First-principles data

1. amorphous HfO2 surface at a coverage of 6.7 OH per nm², surface Hf atom (bonded to 6 O, and to Cl of the adsorbate; 3.0 Å below the adsorbate-free surface's top heavy atom) beside intact adsorbed AlMeCl2, surface coverage 0.84 nm⁻²: r2SCAN ΔSCF on r2SCAN+rVV10 geometries (remark: its lab check passed, but had no case like this; one small patch, and a learned potential made the glass; partly dissociated, with a bond stretched by over 18%; its calibration, in a metal, may not carry over; less sure for a transition metal in a compound) Hf 4f7/2 binding energy (referenced to the vacuum level of the adsorbate-free surface, calibrated to one measured line) 21.02 eV